Computed values

Crystal	Space group	Case	Method	Remark	Magnetic moment [μB per atom]
FeAl	-	(110) film, about 8 Å thick, with V for the outermost Al	GGA-PBE	doubtful	0.22
VSn2PtS8	P2	-	PBE+D3(BJ)	-	0.09
L12 Fe3Pt	-	(111) surface, 8.5 Å slab	WC	-	2.12
Fe3Ni2	Fmmm	(010) surface, 3.8 Å film	GGA-PBE	-	2.00
CoNiCu	C2/m	(100) surface, 18.3 Å film	GGA-PBE	-	0.73
Co3Pd2	I4/mmm	(110) surface, 3.7 Å slab	GGA-PBE	-	1.29
Co (cobalt)	-	thin (111)-oriented layer, about 8 Å thick, with nickel in place of the outermost cobalt	GGA-PBE	-	1.18
delafossite PtCoO2	-	(11-20) surface, 7.0 Å slab	GGA-PBEsol	-	0.18
MnVO4	Cmmm	(100) surface, 9.4 Å slab	GGA-PBEsol	-	0.60
GdAgS2	R3m	(11-20) surface, 6.6 Å slab	GGA-PBE	-	1.75
L10 MnGa	P4/mmm	(110) surface, 11.5 Å slab	r²SCAN	-	1.56
CoCu3	Pm-3m	(111) surface, 6.1 Å slab	PW91	-	0.32